Computed values

cubic H<sub>6</sub>Na<sub>2</sub>Pt(110) (Fm-3m), slab thickness = 7.7 Å; DFT-LDA; EA 2.79 eV